DFT results

crystal & case & functional & remark & result \\
\hline
pristine α-Al$_2$O$_3$(0001) & surface Al atom (bonded to 3 O, and to N of the adsorbate; 0.3 Å above the adsorbate-free surface's top heavy atom) beside intact adsorbed SiH2(NMe2)2, areal coverage of 0.73 per square nanometer & PBEsol ΔSCF on r²SCAN+rVV10 geometries & its lab check passed, but had no case like this; partly dissociated, with a bond stretched by over 18%; its calibration, in a metal, may not carry over; a bond of the surface opens & Al 2p3/2 BE (vs. E$_{vac}$ of the adsorbate-free surface, one-point calibration to experiment) 77.74 eV \\
bare Al(111) slab & surface Al atom (bonded to H and 9 Al; 0.2 Å above the adsorbate-free surface's top heavy atom) beside the adsorbed product of the step NH2* → NH* + H* (earlier: NH2 is adsorbed alone), areal coverage of 0.91 per square nanometer & r²SCAN ΔSCF on r²SCAN+rVV10 geometries & its lab check passed, but had no case like this; the product may have lower forms & binding energy of the Al 2p3/2 photoemission line (zero at the Fermi level, calibrated using one measured line) 72.43 eV; Al 2p3/2 chemical shift referenced to the substrate's own Al 2p3/2 line -0.22 eV; initial-state contribution to the substrate-referenced aluminum 2p3/2 binding-energy shift -0.33 eV; final-state contribution to the Al 2p3/2 core-level shift relative to the substrate peak 0.11 eV \\
amorphous Ta$_2$O$_5$ with a surface OH density of 4.7 nm⁻² & Al atom (in CH3AlCl; bonded to C and Cl, and to 3 O of the surface) of the adsorbed product of the step O-H* + AlMe2Cl → O-AlMeCl* + CH4, areal coverage of 0.79 per square nanometer & HSE06 ΔSCF on r²SCAN+rVV10 geometries & its lab check passed, but had no case like this; one small patch, and a learned potential made the glass; the surface is metastable, as it has a lower form; its calibration, in a metal, may not carry over; the product may have lower forms & Al 2p3/2 BE (vs. E$_{vac}$ of the adsorbate-free surface, one-point calibration to experiment) 78.48 eV \\
bare Ta(110) slab & Al atom (in AlCl2; bonded to 2 Cl, and to 3 Ta of the surface) of the adsorbed product of the step AlCl3 → AlCl2* + Cl*, areal coverage of 0.81 per square nanometer & RPBE ΔSCF on r²SCAN+rVV10 geometries & its lab check passed, but had no case like this; its calibration, in a metal, may not carry over; the product may have lower forms & binding energy of the Al 2p3/2 photoemission line (zero at the Fermi level, calibrated using one measured line) 73.36 eV \\
AlN(0001), with three F for every four top Al atoms & surface Al atom (bonded to 3 N, and to N of the adsorbate; 1.6 Å below the adsorbate-free surface's top heavy atom) beside intact adsorbed SiMe3(NMe2), coverage 1.00 per nm² & PBEsol ΔSCF on r²SCAN+rVV10 geometries & its lab check passed, but had no case like this; the slab has an unscreened polarization field; the slab's own field lowers the top's lines by roughly 0.55 eV against the substrate's; its calibration, in a metal, may not carry over; a bond of the surface opens & Al 2p3/2 BE (vs. E$_{vac}$ of the adsorbate-free surface, one-point calibration to experiment) 80.23 eV \\
Si$_3$N$_4$(0001) (β phase, OH: 6.0 nm⁻², NH: 6.0 nm⁻²) & Al atom (bonded to 3 C, and to O of the surface) of intact adsorbed AlEt3, areal coverage of 0.67 per square nanometer & HSE06 ΔSCF on r²SCAN+rVV10 geometries & its lab check passed, but had no case like this; the surface is metastable, as it has a lower form; its calibration, in a metal, may not carry over & Al 2p3/2 BE (vs. E$_{vac}$ of the adsorbate-free surface, one-point calibration to experiment) 77.44 eV \\
adsorbate-free cubic-phase TaN(100) with structural distortion & Al atom (bonded to 2 C and Cl, and to N of the surface) of intact adsorbed AlMe2Cl, areal coverage of 0.65 per square nanometer & PBEsol ΔSCF on r²SCAN+rVV10 geometries & its lab check passed, but had no case like this; the thin slab distorts; the surface is metastable, as it has a lower form; the slab is probably too thin, so it may be 0.4 eV off; its calibration, in a metal, may not carry over & binding energy of the Al 2p3/2 photoemission line (zero at the Fermi level, calibrated using one measured line) 73.99 eV \\
siloxane-terminated α-quartz SiO$_2$(0001) surface & Al atom (bonded to O and 2 C, and to O of the surface) of intact adsorbed AlMe2(OiPr), areal coverage of 0.70 per square nanometer & r²SCAN ΔSCF on r²SCAN+rVV10 geometries & its lab check passed, but had no case like this; its calibration, in a metal, may not carry over & Al 2p3/2 BE (vs. E$_{vac}$ of the adsorbate-free surface, one-point calibration to experiment) 79.37 eV \\
bare Ir(111) slab & Al atom (in C4H10AlO; bonded to O and C, and to 2 Ir of the surface) of the adsorbed product of the step AlMe2(OiPr) → AlMe(OiPr)* + Me*, areal coverage of 0.98 per square nanometer & RPBE ΔSCF on r²SCAN+rVV10 geometries & its lab check passed, but had no case like this; its calibration, in a metal, may not carry over; the product may have lower forms & binding energy of the Al 2p3/2 photoemission line (zero at the Fermi level, calibrated using one measured line) 72.50 eV \\
dimerized Si(100) (2×1) fully covered by OH/H pairs, one per dimer, with the OH groups in line along one side of the row & Al atom (bonded to 3 N, and to O of the surface) of intact adsorbed Al(NMe2)3, areal coverage of 0.85 per square nanometer & PBEsol ΔSCF on r²SCAN+rVV10 geometries & its lab check passed, but had no case like this; the surface is metastable, as it has a lower form; its calibration, in a metal, may not carry over; at best metastable, as a reacted form is lower & Al 2p3/2 BE (vs. E$_{vac}$ of the adsorbate-free surface, one-point calibration to experiment) 77.34 eV \\